Calculated properties

With rev-vdW-DF2, we obtain for the band of the torsion of OH bonded to Hf (one mode per cell) at the reacting site before the step O-H* + ZrCl4 → O-ZrCl3* + HCl on hydroxylated m-HfO2(-111) with 2.3 terminal and 2.3 bridging OH groups per nm² (lateral cell size 1.3 nm²) (remark: such values missed their lab check in r2SCAN+rVV10) a harmonic wavenumber of 519 cm-1.
With DD-PBE0 on HSE06 geometries, we obtain for the Mn_Ga-F_i associate in wurtzite gallium mononitride (P63mc, No. 186) (charge -1, spin 2, about Cs symmetry, nucleus: Ga with 4 N at 1.96 to 2.01 Å and 1 F at 2.04 Å, 3.15 Å from the atom with the most spin, mean of 2 alike) a quadrupole coupling eQVzz/h of ⁶⁹Ga of 6.70 MHz and a net spin on the atom (in its Voronoi cell) of 0.004 electrons.
Calculations on the reaction Cu(hfac)(cod)* → Cu(cod)* + hfac* on Al-terminated θ-CuAl2(001) precovered with 3.8 C2H5 per nm² (1.83 nm² cell, cod: 1,5-cyclooctadiene, hfac: hexafluoroacetylacetonate) with optB88-vdW//rev-vdW-DF2 (remark: the same calculation in rev-vdW-DF2 missed its lab check on clean surfaces' barriers; the layer rearranges into a higher form than its reference, and a lower one may exist) yield an energy of the transition state relative to the gas-phase reactant of -2.55 eV.
Calculations on cobalt disilicide (CoSi2) (Fm-3m, No. 225) (fluorite structure, (111)[11-2] shear, other stress components relaxed) with r2SCAN (remark: past the first instability in r2SCAN) yield a strain energy (at 21% shear strain) of 136.1 meV/atom, a strain energy (at 24.5% shear strain) of 184.5 meV/atom, a strain energy (at 28% shear strain) of 237.5 meV/atom, a strain energy (at 31.5% shear strain) of 294.6 meV/atom, a strain energy (at 33.2% shear strain) of 324.2 meV/atom and a strain energy (at 35% shear strain) of 353.3 meV/atom.
With ωB97X-D3(BJ), we obtain for gas-phase Ir(Me-amd)(CO)2 + HCOOH → Ir(HCOO)(CO)2 + HMe-amd (HMe-amd: N,N'-dimethylacetamidine, Me-amd: N,N'-dimethylacetamidinate) a Ir-N distance (reacting bond in the first reactant) of 2.08 Å, a Ir-N Mayer bond order (reacting bond in the first reactant) of 1.02, a Hirshfeld charge on the Ir in the first reactant of 0.06 e, a H-O distance (reacting bond in the second reactant) of 0.97 Å and a H-O Mayer bond order (reacting bond in the second reactant) of 0.95.
With PBEsol, we obtain for Mo-site Ir impurity at the mixed dislocation (b = 1/2⟨111⟩, character angle 71°) in molybdenum (Mo) (Im-3m, No. 229) (slip vector 1/2⟨111⟩ on (110), line sense along ⟨111⟩, one defect per 8.1 Å of dislocation length) (remark: the same calculation in r2SCAN missed its lab check in other metals) a binding energy to the dislocation (positive if they attract) of 0.86 eV.
Calculations on thermal ALD of ZrAl3 on Al-terminated D023-ZrAl3(110) from ZrBr4, then AlI3, then H2 (doses: 10 Pa for 2 s then 100 Pa for 10 s then 100 Pa for 10 s, with 5 s purges) with a mean-field microkinetic model on optB88-vdW//rev-vdW-DF2 (worse than guessing on published processes) (remark: this model missed its lab check; saturation is unsure, as dense layers rebuild the surface; no growth of ZrAl3, with solid ZrI3 favoured; that may be false, as this functional puts deposition too far uphill) yield a net Al growth per cycle (100 °C) of -0.013 atoms/nm² and a net Zr growth per cycle (100 °C) of 0.00 atoms/nm².
With ωB97M-V//ωB97X-D3(BJ), we obtain for the gas-phase dissociation ScCl3(NMe3)⁺ (in loosely held pieces) → ScCl2(NMe3)⁺ + Cl (remark: not checked against measurements) a dissociation energy at 0 K of 2.07 eV.
With r2SCAN + T-matrix and Boltzmann transport, we obtain for the point defect Ni_Ga in zinc blende gallium monoarsenide (F-43m, No. 216) (neutral charge state, spin magnetic moment 3 μB) (remark: this method missed its lab check; leaves out scattering by the defect's spin or reorientation) a lattice thermal conductivity at 300 K (1e17 defects/cm³) of 42.6 W/(m K), a lattice thermal conductivity at 300 K (1e18 defects/cm³) of 42.5 W/(m K), a lattice thermal conductivity at 300 K (1e19 defects/cm³) of 41.7 W/(m K), a lattice thermal conductivity at 300 K (1e20 defects/cm³) of 36.1 W/(m K) and a lattice thermal conductivity at 300 K (1e21 defects/cm³) of 19.9 W/(m K).
With PBEsol, we obtain for N at the coincidence interface of Rh(111) with O-terminated α-quartz SiO2(0001) (one solute atom per 0.81 nm², matched at 13:4 surface cells, rotated by 13.9°, SiO2 strained by -1.5% and -1.5%) (remark: not checked against measurements; an idealized interface, with no sites tried inside the SiO2) a segregation energy from an interstitial site in bulk Rh (negative if bound) (most stable site) of -0.83 eV.
Calculations on the aqueous cleavage of the Si-C bond of SiF3-C≡CH (a cluster model of a low-k film, as made or after a plasma) by acid hydrolysis with H3O⁺ (3 extra explicit H2O, [etchant] = 1 M, associative pathway) with ωB97M-V/C-PCM//B3LYP-D4 (remark: this method missed its lab check; probably too high, as the hydronium must stay beside the bond) yield a Gibbs energy barrier at 25 °C (largest rise from the reactants or any minimum reached first) of 142.7 kJ/mol and a log10 of the Eyring rate per bond in s⁻¹ (25 °C, 1 mol/L of etchant) of -12.2.
With PBEsol, we obtain for an α-In2Se3-type monolayer of In2Se2Te (Se-In-Te-In-Se from the bottom) (relaxed from a polar start, fourfold metal below and sixfold above) (remark: not checked against measurements; rough, as the gap is nearly or fully closed; another form is lower than the polar one) a thickness between its outer atomic planes of 7.08 Å, a height of the middle anion above the metals' mean of 0.430 Å, an out-of-plane 2D polarization (positive upward) of -8.82 pC/m and an electrostatic potential step (vacuum above minus below) of -0.996 V.
With DD-PBE0 + transition-state theory with r2SCAN prefactors, we obtain for H_i in a-In-Hf-Zn-O (In:Hf:Zn = 3:1:2) (independent structural model 5 with 145 atoms) (remark: a learned potential made the glass; the activation energy is too high, to judge by measurements on In-Ga-Zn oxides) an activation energy of the defect's diffusivity (charge +1, 100 to 400 °C) of 1.24 eV and a log10 of the diffusivity's Arrhenius prefactor in cm²/s (charge +1, 100 to 400 °C) of -1.8.
With PBEsol on HSE06 geometries, we obtain for the Mg_Al-Si_Al associate in sapphire (aluminum(III) oxide) (charge -1, spin 1/2, about C1 symmetry, nucleus: O with 3 Al at 1.80 to 1.92 Å, 2.34 Å from the atom with the most spin) (remark: this charge is never the stable one) an isotropic ¹⁷O hyperfine coupling a of -98.3 MHz, an axial ¹⁷O hyperfine coupling b (A∥ = a + 2b) of -11.2 MHz, a quadrupole coupling eQVzz/h of ¹⁷O of 2.15 MHz and a net spin on the atom (in its Voronoi cell) of 0.087 electrons.
Calculations on an O atom (bonded to 4 In; 3.14 Å from the defect) at interstitial H (charge +1; as a hydroxyl; nearest metals In at 2.6 Å, In at 2.7 Å, In at 2.8 Å, In at 2.9 Å and In at 2.9 Å) in In2O3 with an amorphous structure with HSE06 on r2SCAN geometries (remark: such values missed their lab check; a learned potential made the glass) yield a quadrupole coupling C_Q of ¹⁷O of 1.29 MHz.
Calculations on the point defect Ta_Al in wurtzite aluminium nitride (P63mc, No. 186) (charge +1, spin 1/2, about Cs symmetry, nucleus: Al with 4 N at 1.87 to 1.89 Å, 3.22 Å from the atom with the most spin, mean of 2 alike) with r2SCAN on HSE06 geometries yield a quadrupole coupling eQVzz/h of ²⁷Al of -2.93 MHz and a net spin on the atom (in its Voronoi cell) of 0.008 electrons.
Calculations on the reaction HF(g) → HF(surface, split or whole) on initially clean SrO-terminated tetragonal SrTiO3(001) slab with 7.4 HF per square nanometre adsorbed (lateral cell area of 1.21 nm²) with RPBE//r2SCAN+rVV10 (remark: not checked against measurements; a rebuilt layer, which a real surface needn't reach) yield a mean reaction energy (from zero up to this coverage) of -1.51 eV and a mean reaction energy (from 5.0 per nm² up to this coverage) of -1.28 eV.
Calculations on Al2O3/In0.5Ga0.5As(110) interface with a nearby arsenic vacancy (5.0 Å into the In0.5Ga0.5As from interface 1, the upper (110) face of In0.5Ga0.5As against Al2O3, site bonded to 2 Ga + 2 In) with HISS (remark: one site in one model; one charge is only metastable; includes a wider rearrangement of the stack; not converged with the cell's size; the same calculation in HSE06 missed its lab check) yield a transition level above valence band of In0.5Ga0.5As (-1/-2) of 1.21 eV, a transition level above valence band of In0.5Ga0.5As (-1/-3) of 1.10 eV and a transition level above valence band of In0.5Ga0.5As (-2/-3) of 0.99 eV.
With r2SCAN ΔSCF on r2SCAN+rVV10 geometries, we obtain for a Cl atom (bonded to W, and to Ti of the surface; one of 4 alike) of intact adsorbed WCl5 on bare TiSi2 (001) substrate (C54 phase) (at a coverage of 0.64/nm²) (remark: not checked against measurements; the thin slab distorts; the surface is metastable, as it has a lower form; at best metastable, as a reacted form is lower) a core-level Cl 2p3/2 binding-energy shift (relative to Cl bonded to H in gaseous HCl, after adding the adsorbate-free surface's work function) of -4.97 eV, an initial-state part of the Cl 2p3/2 shift (relative to Cl bonded to H in gaseous HCl, after adding the adsorbate-free surface's work function) of -0.81 eV and a final-state (screening) part of the Cl 2p3/2 shift (relative to Cl bonded to H in gaseous HCl, after adding the adsorbate-free surface's work function) of -4.16 eV.
Calculations on the etch step (*Ge)SiF3 + HF(g) + H2O(g) → *GeH + H2O(g) + SiF4(g) (HF breaking the last Si-Ge back bond, with H2O as the proton's relay) on Ge(111), with one H on each top Ge atom (1.25 nm² cell) with RPBE//r2SCAN+rVV10 (remark: not checked against measurements) yield a co-adsorption energy of both molecules before reaction (negative if bound) of -0.20 eV.
Calculations on a single La atom inserted into an amorphous SiCN:H network with 21 at.% H (charge state 0, ground-state site in each structural model, averaged over models) with PBEsol on r2SCAN geometries (remark: not checked against measurements; the glass is a bond-switching model; the guest binds to a flaw of the glass in some cells; the glass settled further in some cells) yield a solution energy (against bulk La) of -3.08 eV and a solution energy (against a free La atom) of -7.83 eV.
Calculations on the B_C-V_Si associate in 4H-carborundum (on the hexagonal site of Si and the quasi-cubic site of C, magnetic moment 1 μB at charge 0 and 2 μB at charge -1, metastable configuration at charge 0) with r2SCAN (remark: the same atoms are lower as another defect; may be a broken-symmetry spin state; such energies were too low in their lab check) yield a vertical emission energy if radiative (electron capture at charge 0) of 1.67 eV, a vertical photoionization energy (electron release from charge -1) of 2.13 eV, a vertical emission energy if radiative (hole capture at charge -1) of 0.48 eV and a vertical photoionization energy (hole release from charge 0) of 0.94 eV.
Calculations on cyclo[C(CHO)CHCHCHCH] adsorbed on Ir(100) with RPBE//rev-vdW-DF2 (remark: the same calculation in rev-vdW-DF2 missed its lab check) yield a formation energy (against H2O(g), CH4(g) and H2(g)) of 7.22 eV.
Calculations on the reaction Sc(Me-amd)3* → Sc(CH3NC(CH3)NCH2)(Me-amd)2* + H* on Sc/Si-terminated ScSi(010) (axes c < a < b) (Me-amd: N,N'-dimethylacetamidinate) with rev-vdW-DF2 (remark: this method missed its lab check) yield an activation barrier from the adsorbed reactant of 1.11 eV and an energy of the transition state relative to the gas-phase reactant of -2.95 eV.
Calculations on an O atom (bonded to 2 In and 1 Ga; 2.98 Å from the defect) at an O vacancy (charge +2; the missing O was bonded to 3 In; nearest metals In at 2.4 Å, In at 2.6 Å, In at 2.8 Å, In at 2.8 Å and Ga at 2.9 Å) in a-InGaO (In:Ga = 3:1) with HSE06 on r2SCAN geometries (remark: such values missed their lab check; a learned potential made the glass) yield a quadrupole coupling C_Q of ¹⁷O of 4.59 MHz.
With HSE06, we obtain for V_O–Se complex near the a-Al2O3/a-InGaZnO4 interface (at a depth of 0.2 Å in amorphous InGaZnO4 from interface 1) (remark: one site in one model; the passivant doesn't stay bonded at the defect; its depth differs with its charge; this method missed its lab check) an isotropic Se-77 hyperfine coupling of the atom with the most spin (charge state +5) of -24.0 MHz.
Calculations on Ce on Ge's site in α-quartz GeO2 (P3121) with DD-RSH-CAM (remark: the carriers may be the host's own; a charge may not be stable; not checked against measurements) yield a highest stable charge of 2 e.
With CCSD(T)//ωB97X-D3(BJ), we obtain for gaseous TiCl3(OEt) (name: trichloro(ethoxo)titanium) (remark: not checked against measurements; the ion is at best metastable) an adiabatic ionization energy of 10.57 eV.
Calculations on O diffusing along the (11-21)[1-100] STGB of hcp Ti with RPBE (remark: the same calculation in r2SCAN missed its lab check) yield a migration barrier of the interstitial O (along [1-100]) of 2.14 eV and a migration barrier of the interstitial O (along [11-2-6]) of 2.14 eV.
Calculations on gaseous AuF3 (name: gold trifluoride) with binary-encounter-Bethe (BEB) theory on G0W0 levels//ωB97X-D3(BJ) (remark: not checked against measurements) yield a peak total electron-impact ionization cross section of 8.97 Å² and an electron energy at the peak of the ionization cross section of 107 eV.
With DD-r2SCAN, we obtain for the Hf_Ga-Mg_Ga associate in β-gallium sesquioxide (energetically preferred configuration in each charge state) (remark: not checked against measurements) a relaxation volume (charge 0) of 10.7 Å³, a slope of the formation energy with tensile biaxial strain in the (001) plane (charge 0) of -181 meV/% and a slope of the formation energy with tensile strain under uniaxial stress along [100] (charge 0) of -44 meV/%.
With r2SCAN, we obtain for a free-standing 1.13 nm thick (100) film of HfN (Fm-3m) (5 atomic layers, 300 K, current along [001]) (remark: not checked against measurements) a ballistic conductance per width (Fermi level shifted by -0.2 eV) of 13.0 G₀/nm, a ballistic conductance per width (Fermi level shifted by -0.1 eV) of 12.9 G₀/nm, a ballistic conductance per width (Fermi level shifted by +0.1 eV) of 12.9 G₀/nm and a ballistic conductance per width (Fermi level shifted by +0.2 eV) of 13.2 G₀/nm.